| formula | space group | system | functional | surface energy [J/m²] |
|---|---|---|---|---|
| orthorhombic Hf2IrPd | Cmcm, no. 63 | (010) slab, 9.6 Å thick layer | DFT (PBEsol) | 2.01 |